Calculated properties

Task: estimate the DFT-PBEsol result for Mg2Pt6B [P4/mmm].
Answer: D(E) averaged from about 0.4 eV below to about 0.4 eV above E_F 0.522 states/eV per atom

Task: estimate the SCAN+rVV10 result for Sb substituting for Hf (4-fold site) in Hf3Ge2 [P4/mbm] (1 in 18) (remark: doubtful: it includes the strain energy of another functional's geometry).
Answer: substitution energy E_sub 2.24 eV

Task: estimate the DFT-PBEsol result for Cu substituting for Mn in MnRh2Ga [Fm-3m] (1 in 8).
Answer: substitution energy E_sub 0.46 eV

Q: What does optPBE-vdW give for Pt substituting for Ta (site 3 of 3) in TaSe2 [P-6m2] (6.25% Pt) (remark: doubtful: the cells may differ in a second way, such as a distortion that only some of them made, so their differences needn't come from the stated change)?
A: The D(E) averaged from about 0.4 eV below to about 0.4 eV above E_F is 0.565 states/eV per atom.

Task: estimate the DFT-HSE06 result for the Pb6S5Te (100) surface [C2/m] (film thickness 10.4 Å).
Answer: ionization potential 4.38 eV

Task: estimate the DFT-r2SCAN result for Pb substituting for In (6-fold site) in MgSnIn4S8 [R3m] (1 in 8).
Answer: D(E) averaged from about 0.4 eV below to about 0.4 eV above E_F 0.137 states/eV per atom

Task: estimate the DFT-PBEsol result for Si substituting for C (next to 2 W) in YWC2 [Pnma] (1 in 16).
Answer: substitution energy E_sub 1.91 eV

Task: estimate the DFT-r2SCAN result for MnFe8Pd3 [Pmmm].
Answer: total magnetic moment per atom 2.32 μB/atom

Q: What does r²SCAN+D3(BJ) give for Ca4SO3Cl4 [C2]?
A: The electron effective mass m* is 1.01 m_e.

Task: estimate the r²SCAN+SOC result for Hf4O [C2/c].
Answer: D(E) averaged from about 0.4 eV below to about 0.4 eV above E_F 0.536 states/eV per atom

Q: What does r²SCAN+D3(BJ) give for P substituting for S (next to 3 W) in WMoS2Te2 [P21/m] (1 in 8)?
A: The substitution energy E_sub is 1.58 eV.

Q: What does DFT (LDA) give for CsUTiTe5 [Pmma]?
A: The total magnetic moment per atom is 0.21 μB/atom.

Q: What does DFT-PBEsol give for Ir3Rh [Pm-3m] (remark: doubtful)?
A: The ⟨v_F⟩ is 5.760 10⁵ m/s.

Task: estimate the PET-OMAD-S (machine-learned potential) result for the neutral P self-interstitial (P(i)) in InGa5Al2P8 [Pm] (32-atom host supercell, chemical potentials taken from the elemental phases).
Answer: formation enthalpy 2.88 eV

Q: What does MACE-MPA-0 (machine-learned potential) give for a neutral vacant Hf site (Va(Hf)) in Mg3Hf2TaN6 [C2/m] (36-atom host supercell, chemical potentials taken from the elemental phases)?
A: The formation enthalpy is 4.72 eV.

Task: estimate the DFT-PBEsol result for ZrSnGeSiO8 [P1].
Answer: volume 20.3 Å³ per atom

Task: estimate the EAM (force field) result for CoNiCu6 [R3m] (remark: without LO-TO splitting).
Answer: ω_max(Γ) 297 cm-1

Task: estimate the DFT-HSE06 result for the (10-10) surface of Ge2Si [P-3m1] (6.8 Å film, hydrogen-capped).
Answer: calculated smallest valence-to-conduction band gap at the same k-point 2.137 eV

Task: estimate the BEEF-vdW result for a neutral vacant Al site (Va(Al)) (site 4 of 5) in InGaAl5P7 [R3m] (calculated in a cell of 42 atoms).
Answer: highest spin magnetic moment among all atomic sites 0.245 μ_B

Task: estimate the DFT-PBEsol result for the (100) surface of Cs2CuAuI6 [I4/mmm] (12.1 Å film).
Answer: EA 5.08 eV

Q: What does r²SCAN+D3(BJ) give for a neutral P vacancy (site 2 of 5) in SbP5 [Cm] (60-atom cell, Sb-rich)?
A: The formation enthalpy is 1.40 eV.

Q: What does r²SCAN+D3(BJ) give for 6R-tantalum disulphide?
A: The lattice parameter a is 3.342 Å and the cell length c is 35.75 Å.
Measurements on it find a = 3.335, c = 35.85 Å (hR6, hexagonal cell).

Q: What does DFT-HSE06 give for ScZnGe [P6_3/mmc]?
A: The D(E) averaged from about 0.4 eV below to about 0.4 eV above E_F is 0.165 states/eV per atom.

Task: estimate the DFT-r2SCAN result for Te-site S (S(Te)) in Na3TeF [Pm-3m] (site fraction 1/8).
Answer: lattice parameter a 4.627 Å, mean dopant–neighbour distance over the 12 closest atoms 3.194 Å and atomic volume change ΔΩ/Ω_0 -2.110 %

Task: estimate the DFT-r2SCAN result for PbCdSn2Se4 [P-1].
Answer: lattice parameter a 4.246 Å, b 7.293 Å and cell length c 7.408 Å

Q: What does r²SCAN+rVV10 give for calcium wolframate [I4_1/amd]?
A: The calculated band gap is 4.90 eV.

Q: What does HISS give for Nb2CN [P3m1]?
A: The calculated band gap is 0.00 eV.

Q: What does DFT-r2SCAN give for a neutral vacant S site (Va(S)) (site 5 of 5) in a sheet of WMo2S5Te (calculated in a cell of 27 atoms) (remark: doubtful)?
A: The EA is 4.28 eV.

Task: estimate the B3PW91 result for Sb substituting for S (site 1 of 3) in monoclinic Ga2S3 [Cc] (1 in 24) (remark: doubtful).
Answer: calculated maximum gap around the Fermi energy 1.448 eV
Experimentally, undoped Ga2S3 (Cc) has a band gap of 3.4 eV.

Task: estimate the DFT-HSE06 result for the (10-10) surface of Fe5Sn [P-3m1] (3.5 Å film).
Answer: total magnetic moment per atom 2.61 μB/atom

Q: What does DD-PBE0 give for Na substituting for K in Cs2KRhF6 [Fm-3m] (1 in 4)?
A: The calculated maximum gap around the Fermi energy is 7.269 eV and the calculated highest occupied to lowest unoccupied eigenvalue gap is 7.269 eV.

Q: What does DFT-HSE06 give for the RuIrCuAl (110) surface [P4mm] (film thickness 10.1 Å) (remark: doubtful: it includes the strain energy of another functional's geometry)?
A: The surface energy σ is 2.17 J m⁻².